Simulation summary

* YPt2NiB [P4/mmm, no. 123]: r²SCAN density ρ 12.17 g/cm3, average nearest-neighbor distance 2.257 Å, lattice parameter along the a axis 4.314 Å, c-axis length 4.022 Å, mean Pt-site bond distance (CN = 2) 2.157 Å
* HfCu3 [Pm-3m, no. 221]: r²SCAN density ρ 10.59 g/cm3, average nearest-neighbor distance 2.735 Å, lattice parameter along the a axis 3.868 Å, mean Hf-site bond distance (CN = 12) 2.735 Å
* Ag2Zn [Fmmm, no. 69]: GGA-PBEsol density ρ 9.932 g/cm3, average nearest-neighbor distance 2.704 Å, lattice parameter along the a axis 4.113 Å, unit-cell parameter b 4.137 Å, c-axis length 11.05 Å, mean Ag-site bond distance (CN = 12) 2.836 Å
* SrMg3S4 [P4/mmm, no. 123]: HSE density ρ 2.934 g/cm3, average nearest-neighbor distance 2.566 Å, lattice parameter along the a axis 3.908 Å, c-axis length 10.70 Å, mean Mg-site bond distance (CN = 6) 2.712 Å
* ordered SiSe1.5S0.5 [Fmm2, no. 42]: GGA-PBEsol density ρ 4.594 g/cm3, average nearest-neighbor distance 2.431 Å, lattice parameter along the a axis 6.389 Å, unit-cell parameter b 8.288 Å, c-axis length 8.878 Å, mean Si-site bond distance (CN = 8) 2.857 Å
* LuAu4 [I4/mmm, no. 139]: GGA-PBEsol density ρ 16.58 g/cm3, average nearest-neighbor distance 2.750 Å, lattice parameter along the a axis 6.583 Å, c-axis length 4.451 Å, mean Lu-site bond distance (CN = 8) 2.954 Å
* GaAl2BSb4 [Pm, no. 6]: r²SCAN density ρ 4.921 g/cm3, average nearest-neighbor distance 2.485 Å, lattice parameter along the a axis 5.969 Å, unit-cell parameter b 4.174 Å, c-axis length 8.419 Å, lattice angle β of the conventional cell 90.11 degrees
* Al2LaZn3 [P6/mmm, no. 191]: r²SCAN density ρ 5.794 g/cm3, average nearest-neighbor distance 2.722 Å, lattice parameter along the a axis 5.574 Å, c-axis length 4.143 Å, mean Al-site bond distance (CN = 6) 2.623 Å
* Ag2HgSiTeSe3 [Pmn21, no. 31]: GGA-PBEsol density ρ 6.400 g/cm3, average nearest-neighbor distance 2.448 Å, lattice parameter along the a axis 8.177 Å, unit-cell parameter b 7.248 Å, c-axis length 7.082 Å, mean bond length at the Te site for 4-fold coordination 2.691 Å
* TiRhAg [C2/c, no. 15]: r²SCAN density ρ 9.236 g/cm3, average nearest-neighbor distance 2.597 Å, lattice parameter along the a axis 4.940 Å, unit-cell parameter b 8.224 Å, c-axis length 4.886 Å, lattice angle β of the conventional cell 110.4 degrees
* Au3NbTe4 [P-43m, no. 215], (110)-plane biaxial strain: -3%: r²SCAN density ρ 8.323 g/cm3, average nearest-neighbor distance 2.699 Å, smallest first-neighbour distance of niobium 2.727 Å, maximum first-shell bond length around niobium 2.728 Å, strain perpendicular to the (110) plane 2.302 %
* Cu2Pt3 [P-3m1, no. 164]: r²SCAN density ρ 15.90 g/cm3, average nearest-neighbor distance 2.498 Å, lattice parameter along the a axis 4.117 Å, c-axis length 5.069 Å, mean first-shell distance at the Pt site 2.690 Å
* Sn3PbCl4I4 [P1, no. 1]: r2SCAN+rVV10 density ρ 4.806 g/cm3, average nearest-neighbor distance 2.811 Å, lattice parameter along the a axis 6.309 Å, unit-cell parameter b 8.813 Å, c-axis length 9.299 Å, mean bond length at the Pb site for 7-fold coordination 3.194 Å
* AgCuCdSnSeS3 [P1, no. 1]: r²SCAN density ρ 5.084 g/cm3, average nearest-neighbor distance 2.401 Å, lattice parameter along the a axis 5.639 Å, unit-cell parameter b 5.653 Å, c-axis length 7.112 Å, mean bond length at the Se site for 4-fold coordination 2.584 Å
* Mg2CdSc6In3 [C2/m, no. 12]: r²SCAN density ρ 4.806 g/cm3, average nearest-neighbor distance 3.104 Å, lattice parameter along the a axis 10.67 Å, unit-cell parameter b 6.487 Å, c-axis length 7.767 Å, lattice angle β of the conventional cell 94.68 degrees
* In4AuSbAs4 [Imm2, no. 44]: r²SCAN density ρ 6.219 g/cm3, average nearest-neighbor distance 2.607 Å, lattice parameter along the a axis 4.304 Å, unit-cell parameter b 22.16 Å, c-axis length 6.033 Å, mean bond length at the Sb site for 4-fold coordination 2.768 Å